First-principles data

Compound & Space group & Theory & Calculated E$_g$ [eV] \\
\hline
Gd$_2$Si$_2$O$_7$ & C2/m & HSE06 & 6.4 \\